Calculated properties

Crystal & Space group & Case & Functional & Remark & Result \\
\hline
K$_2$MgGeTe$_4$ & I$\bar{4}$2m & - & SCAN & - & theoretical min. direct gap 1.037 eV \\
Sn$_3$Se$_2$I$_2$ & C2/m & - & HSE06 & - & theoretical min. direct gap 0.884 eV \\
Co$_2$Fe & C2/c & - & PBEsol+DMFT & - & largest persistent d-electron local moment in the paramagnet 1.326 μ_B; largest instantaneous d-shell moment m$_{inst}$ 2.201 μ_B; mass enhancement factor 2.219 \\
rock-salt TiN & Fm$\bar{3}$m & - & SCAN & - & D(E) averaged from about 0.4 eV below to about 0.4 eV above E$_F$ 0.412 states/eV per atom \\
HfSn$_3$O$_8$ & Pmmm & - & r²SCAN & without LO-TO splitting & highest optical phonon frequency at Γ 785 cm⁻¹ \\
In$_5$PAs$_4$ & I$\bar{4}$m2 & +2.4% (001) biaxial strain & r²SCAN & - & strain perpendicular to the (001) plane -2.668 % \\
MgCdSe2 & P-4m2 & +0.75% biaxial strain in the (100) plane & PBEsol & - & strain energy 0.708 meV per atom; mean in-plane normal stress in the tension-positive convention 0.559 GPa \\
SrZnB$_2$O$_5$ & C2 & - & optB88-vdW & - & theoretical band gap 3.79 eV \\